| Compound | Symmetry | System | Method | Remark | Result |
|---|---|---|---|---|---|
| AlCu2Ti | Fm-3m | +2% (110) biaxial strain, out-of-plane dimension fixed | HISS | - | electronic density of states near the Fermi level (within about 0.2 eV) 0.331 states/eV per atom; average Fermi velocity 6.609 10⁵ m/s; strain energy 11.11 meV atom⁻¹; mean in-plane stress (negative in compression) 6.245 GPa |
| La2Ir2Ag | Immm | on the lattice of La2Ir2Cu | DFT (PBEsol) | - | electronic density of states near the Fermi level (within about 0.2 eV) 0.655 states/eV per atom; directionally averaged bare plasma frequency 4.172 eV; orientationally averaged ρλ figure of merit 14.36 10⁻¹⁶ Ω m² |
| Ag3Pt | Pm-3m | uniaxial strain ε = +2% along [001] | WC | - | electronic density of states near the Fermi level (within about 0.2 eV) 0.330 states/eV per atom; average Fermi velocity 8.644 10⁵ m/s; strain energy 1.063 meV atom⁻¹; σ (uniaxial, tension positive) 1.235 GPa |
| trichromium silicide | Fm-3m | - | DFT (LDA) | - | electronic density of states near the Fermi level (within about 0.2 eV) 1.063 states/eV per atom; average Fermi velocity 2.738 10⁵ m/s; maximum local spin moment 0.000 μB; DOS spin polarization near E_F -1.04 % |
| AuCd4 | I4/mmm | - | hybrid DFT (HSE06) | doubtful: this method may have relaxed the cell to another structure than the given one | electronic density of states near the Fermi level (within about 0.2 eV) 0.261 states/eV per atom |
| In2AlP2Bi | P-3m1 | - | DFT (PBEsol) | - | electronic density of states near the Fermi level (within about 0.2 eV) 0.348 states/eV per atom |
| Co2Mo | Immm | +3% (001) biaxial strain | AM05+SOC | - | electronic density of states near the Fermi level (within about 0.2 eV) 1.446 states/eV per atom; maximum local spin moment 0.820 μB; magnitude of the largest atomic orbital magnetic moment 0.065 μB |
| Al4Ti5Zn | P4/mmm | - | DFT (PBEsol) | - | electronic density of states near the Fermi level (within about 0.2 eV) 0.948 states/eV per atom; Voigt–Reuss–Hill shear modulus 63.68 GPa; Hill-averaged Young's modulus 162.5 GPa; C11 185.2 GPa; C12 79.11 GPa; C13 97.85 GPa |
| Ta2Nb3W | R-3m | - | hybrid DFT (HSE06) | - | electronic density of states near the Fermi level (within about 0.2 eV) 0.218 states/eV per atom; Voigt–Reuss–Hill shear modulus 87.69 GPa; Hill-averaged Young's modulus 231.8 GPa; C11 319.5 GPa; C12 149.4 GPa; C13 169.2 GPa |
| BCo3Zr | Pm-3m | constrained to the ZrRh3B lattice | HSE12s | - | electronic density of states near the Fermi level (within about 0.2 eV) 0.393 states/eV per atom; DOS spin polarization near E_F -31.13 %; maximum local spin moment 2.331 μB |
| InZn3 | I4/mmm | - | WC | - | electronic density of states near the Fermi level (within about 0.2 eV) 0.303 states/eV per atom |
| Au3Cu5 | Cmmm | pressurized to 9 GPa | DFT (r2SCAN) | - | electronic density of states near the Fermi level (within about 0.2 eV) 0.271 states/eV per atom |